Calculated properties

1. amorphous Si30Ge29Se22S19: r²SCAN+rVV10 (remark: a learned potential made the glass; this method failed its lab check; its conductivities tend to be low) Allen-Feldman thermal conductivity (600 K) 0.247 W/(m K)
2. amorphous 59.5SnO₂·10.7In₂O₃·21.4SiO₂·8.3Ga₂O₃: r²SCAN+rVV10 (remark: a learned potential made the glass; this method failed its lab check; its conductivities tend to be low) Allen-Feldman thermal conductivity (100 K) 0.394 W/(m K), Allen-Feldman thermal conductivity (150 K) 0.524 W/(m K), Allen-Feldman thermal conductivity (200 K) 0.613 W/(m K), Allen-Feldman thermal conductivity (250 K) 0.675 W/(m K), Allen-Feldman thermal conductivity (400 K) 0.773 W/(m K), Allen-Feldman thermal conductivity (500 K) 0.803 W/(m K)
3. amorphous Zr68Al32 oxide: r²SCAN+rVV10 (remark: a learned potential made the glass; this method failed its lab check; its conductivities tend to be low) Allen-Feldman thermal conductivity (600 K) 1.26 W/(m K)
4. amorphous 71.4SiO₂·9.9Al₂O₃·12.1TiO₂·6.6ZrO₂: r²SCAN+rVV10 (remark: a learned potential made the glass; this method failed its lab check; its conductivities tend to be low) Allen-Feldman thermal conductivity (100 K) 0.442 W/(m K), Allen-Feldman thermal conductivity (150 K) 0.608 W/(m K), Allen-Feldman thermal conductivity (200 K) 0.723 W/(m K), Allen-Feldman thermal conductivity (250 K) 0.805 W/(m K), Allen-Feldman thermal conductivity (400 K) 0.954 W/(m K), Allen-Feldman thermal conductivity (500 K) 1.01 W/(m K)
5. a-Zr₀.₉Al₀.₁O₁.₃N₀.₄₃₃: r²SCAN+rVV10 (remark: a learned potential made the glass; this method failed its lab check; its conductivities tend to be low) Allen-Feldman thermal conductivity (600 K) 1.20 W/(m K)
6. a-La₀.₅₄Hf₀.₄₆O₁.₃₆₈N₀.₂₄₁: r²SCAN+rVV10 (remark: a learned potential made the glass; this method failed its lab check; its conductivities tend to be low) Allen-Feldman thermal conductivity (600 K) 0.845 W/(m K)
7. a-(SnO₂)₀.₅₇(In₂O₃)₀.₂₆₆(ZnO)₀.₁₆₅: r²SCAN+rVV10 (remark: a learned potential made the glass; this method failed its lab check; its conductivities tend to be low) Allen-Feldman thermal conductivity (100 K) 0.463 W/(m K), Allen-Feldman thermal conductivity (150 K) 0.609 W/(m K), Allen-Feldman thermal conductivity (200 K) 0.709 W/(m K), Allen-Feldman thermal conductivity (250 K) 0.778 W/(m K), Allen-Feldman thermal conductivity (400 K) 0.882 W/(m K), Allen-Feldman thermal conductivity (500 K) 0.913 W/(m K)
8. a-Ge₂₃Sb₁₁Se₄₂S₂₄: r²SCAN+rVV10 (remark: a learned potential made the glass; this method failed its lab check; its conductivities tend to be low) Allen-Feldman thermal conductivity (600 K) 0.152 W/(m K)